Computed values

crystal & symmetry & system & functional & mean binding energy of the H that fills it [eV] \\
\hline
Ho$_3$In$_2$Mg$_3$Pt & P-62m & element: H & r²SCAN & 0.38 \\
Ag$_2$Ca$_2$In & P4/mbm & element: H & r²SCAN & 0.20 \\